First-principles data

monoclinic hafnium oxide (P2_1/c, no. 14), Lu on the Hf site complexed with the O vacancy (LuHf–VO), charge 0, spin 1/2, on the O site with 3 Hf at a mean 2.08 Å, about C1 symmetry, nucleus: Hf with 6 O at 2.03 to 2.22 Å, with the most spin by DFT-HSE06 (remark: hardly checked against measurements for such a metal; the orbital term is left out, and may be large; the isotropic part lacks core polarization) => principal ¹⁷⁷Hf hyperfine value (smallest in size) 155 MHz, principal ¹⁷⁷Hf hyperfine value (middle in size) 160 MHz, principal ¹⁷⁷Hf hyperfine value (largest in size) 199 MHz